Calculated properties

| Formula | System | Method | Remark | Result |
|---|---|---|---|---|
| volume diffusion of Sc in fcc Rh | - | RPBE | the same calculation in r2SCAN missed its lab check | substitutional Sc energy relative to the most stable Sc site there 0.00 eV; excess energy of the Sc_Rh–V_Rh defect complex over the most favorable Sc state there 1.58 eV |
| Sc migration along the Ti-terminated Rh(111)/TiN(111) coincidence interface | 16:13 heterointerface supercell, azimuthal angle 13.9°, misfit strain of -0.4% and -0.4% accommodated in TiN | DFT (PBEsol) | the same calculation in r2SCAN missed its lab check; an idealized interface | substitutional Sc energy relative to the most stable Sc site there 0.00 eV |